{"formula": "Si: the Si(001) surface with 1 Ge and 2 Si added, structure 8c4f72", "xc": "PBEsol", "total energy change from the initial state [eV]": -0.28}